{"compound": "Cu2AgPSe4", "space_group": "I-42m", "method": "GGA-PBEsol", "volume [Å³ per atom]": 21.2}